Calculated properties

formula  symmetry  method  volume per atom [Å3/atom]
O₃Sn₂Zn  Pmn2₁  r²SCAN+D3(BJ)  18.3
Ag₃Ca₂In₂  C2/m  PBEsol  23.2
Al₃Pt₄Sc  R3̄m  r2SCAN  15.7
IrPd₁₀Zn₅  Immm  r2SCAN  14.5